Computed values

formula & system & method & remark & mean length of the bonds involved in the stretch [Å] \\
\hline
(101) surface of α-cristobalite SiO₂ with 4.9 Q³ silanols/nm² & band of the Si-O stretch of OH bonded to Ru and Si (mixed with the bend of CH bonded to two C and Ru; one mode per cell) at the reacting site after the step O-H* + RuCp2 → O-Ru(C5H5)* + CpH, A_cell = 1.6 nm² & DFT-PBEsol & the product may have lower forms & 1.671 \\